Computed values

zinc-blende GaAs [F-43m, cubic]; PBEsol0; computed band gap: 1.35 eV; vs expt.: band gap = 1.43 eV (sphalerite, at Γ)
Fe2MnCoB4 [Pm], 2 + 2 superlattice; PBE; energy of formation: -0.41 eV/atom
yttrium scandium oxide (YScO3) [P63/mmc, hexagonal]; PBE; energy of formation: -3.56 eV/atom
ScBiSe2Te, sheet, two layers, turned 180°, Te over a deeper Se; HSE06; computed smallest direct gap: 0.256 eV